Simulation summary

| crystal | space group | system | method | result |
|---|---|---|---|---|
| Fe$_3$Co$_3$Pt$_2$ | Fmmm, No. 69 | -2.25% (010) biaxial strain, out-of-plane dimension fixed | DFT-HSE06 | calculated band gap 0.0 eV |
| TiWSe$_4$ | P2/m, No. 10 | lattice fixed to that of HfWSe$_4$ | r²SCAN+rVV10 | mean distance to the nearest neighbour 2.561 Å; mean distance from the Ti site to its 6 nearest neighbours 2.569 Å |